Al1 Ga1 Pt1 Sc1, thin film exposing the (110) face, about 12 Å thick, orientation given in the ordered crystal's axes, with zirconium in place of the outermost scandium / HSE06 / density of states within about 0.2 eV of the Fermi level 0.445 states/eV per atom
CaF2 (Fm-3m) / PBEsol / theoretical smallest direct gap 7.508 eV; vs experiment: smallest direct gap = 11.7 eV (fluorite, single crystal, Γ15-Γ1 interband transition, above exciton peak, reflection spectra)
ordered W0.5Mo0.5Al5 (P312), aluminum-site tin (site 1 of 5), 1 in every 30 substituted / PBEsol / substitution energy 1.13 eV
Co2 Fe1 Ni1 (Pmm2) / PBEsol (remark: doubtful) / density of states within about 0.4 eV of the Fermi level 1.151 states/eV per atom / spin polarisation near the Fermi level -35.74 % / energy of mixing from CoNi and CoFe in the P-6m2 structure -29.58 meV/atom
ordered InP0.75As0.25 (I2_12_12_1) / HSE06 (remark: doubtful: it includes the strain energy of another functional's geometry) / energy of formation -0.34 eV/atom
As2 Ca1 O8 Sn1 (C2/m), neutral calcium vacancy, 48-site supercell / PBEsol / theoretical widest gap near the Fermi level 2.432 eV / theoretical gap between filled and empty levels 0.143 eV
Sn2 Ti5 (C2/m), titanium-site scandium (site 1 of 3), 1 in every 20 substituted / PBEsol / density of states within about 0.4 eV of the Fermi level 1.126 states/eV per atom
infinite-layer CaCuO2, neutral lithium interstitial, 32-site supercell / LDA / density of states within about 0.4 eV of the Fermi level 0.163 states/eV per atom
ordered Hg0.75Zn0.25S (Cm) / HISS+SOC / theoretical band gap 1.30 eV
In4NP2As (Pmm2) / LDA / density of states within about 0.4 eV of the Fermi level 0.046 states/eV per atom
Nb1 Pd8, thin film exposing the (100) face, roughly 8 Å in thickness, a {110} face of the cubic parent, outermost palladium substituted with platinum / HSE06 / theoretical band gap 0.00 eV
Ca1 Ge2 Rh1 (C2/m), rhodium-site ruthenium, 1 in every 8 substituted / HSE06 / density of states within about 0.4 eV of the Fermi level 0.412 states/eV per atom
Bi1 Cu4 Mg1 (F-43m) / r²SCAN+rVV10 / density of states within about 0.4 eV of the Fermi level 0.291 states/eV per atom
Sc5Ag4In (P4/mmm), (110) surface, 4.8 Å film / HSE06 / density of states within about 0.2 eV of the Fermi level 0.764 states/eV per atom
Ag1 Hf1 Zr1 (P4/mmm), (110) slab, 9.0-Å-thick slab / LDA / density of states within about 0.2 eV of the Fermi level 1.285 states/eV per atom
Mg1 Pt2 Sn1 Sr1 (I-4m2), (100) slab, 4.3-Å-thick slab / r²SCAN+D3(BJ)+SOC / work function 3.15 eV
Li4 O5 Se1 (C2/c), (001) slab, 7.8-Å-thick slab / HSE06 / theoretical smallest direct gap 5.030 eV
HfTi3O8 (Cm), neutral Ti vacancy (site 2 of 3), 36-atom cell, from the pure elements / r²SCAN+rVV10 / defect formation energy 16.68 eV
Ba1 Mg6 Zn4 (P-6m2), neutral magnesium on the zinc site (8-fold site), 33-atom supercell, elemental reference states / r²SCAN+D3(BJ) (remark: doubtful: it includes the strain energy of another functional's geometry) / defect formation energy 0.44 eV
Ga2AlN2P (P63mc), Hg substituting for Ga (3-fold site), 6.25% Hg / r²SCAN+SOC / density of states within about 0.4 eV of the Fermi level 0.053 states/eV per atom
Ba4NiO6 (R-3c), neutral O vacancy, 44-atom cell / r²SCAN+rVV10 / net spin moment of the cell 2 μB / largest spin moment on one atom 0.786 μB
Co3Ga (I4/mmm), (100) surface, 5.4 Å film / HSE06 / density of states within about 0.2 eV of the Fermi level 0.264 states/eV per atom / spin polarisation near the Fermi level -5.95 % / largest spin moment on one atom 2.003 μB
6R-tantalum disulphide, sulfur-site nitrogen (site 1 of 4), 1 in every 16 substituted / vdW-DF2 (remark: doubtful: it includes the strain energy of another functional's geometry) / substitution energy 0.07 eV
Ru2 Ta3 W1 (Imma), (001) slab, 6.7-Å-thick slab / PBEsol / work function 4.79 eV
Fe6 Ga1 Ge1 (P-6m2), neutral iron vacancy (site 1 of 2), 24-site supercell / HISS (remark: doubtful: the cells may be in different spin or electronic states, so their differences needn't come from the stated change) / density of states within about 0.4 eV of the Fermi level 0.275 states/eV per atom / spin polarisation near the Fermi level -15.44 % / net spin moment of the cell 47.31 μB / largest spin moment on one atom 3.079 μB
ordered In0.6Al0.1Ga0.3P (C2) / LDA / theoretical band gap 0.80 eV
Ca2 Pt3 Si4 Ta1 (P-4m2), neutral silicon vacancy (site 2 of 3), 40-site supercell / r2SCAN / mean outward shift of the defect site's first shell of neighbours 0.062 Å / largest shift of a host atom 0.069 Å
Al2 O1 Ti6 (Fm-3m), titanium-site tungsten, 1 in every 24 substituted / HSE06 (remark: doubtful: it includes the strain energy of another functional's geometry) / substitution energy 1.32 eV
Ba1 Cu2 In1 S4 (I-42m), neutral barium vacancy, 32-atom supercell, elemental reference states / HSE06 (remark: doubtful: it includes the strain energy of another functional's geometry) / defect formation energy 6.96 eV
ordered AgSn0.5Ge0.5Te2 (Fmm2), neutral silver on the germanium site, 32-atom supercell, elemental reference states / PBEsol / defect formation energy 0.23 eV
PtGe2 (platinum digermanide) (Pnnm), (110) slab, 4.2-Å-thick slab / HSE06 / density of states within about 0.4 eV of the Fermi level 0.586 states/eV per atom
beta-cristobalite silicon(IV) oxide (I-42d), oxygen-site selenium, 1 in every 16 substituted / HSE06 / theoretical widest gap near the Fermi level 5.497 eV / theoretical gap between filled and empty levels 5.497 eV; vs experiment: undoped SiO2 (amorphous, fused silica): band gap = 9.0 eV (298 K)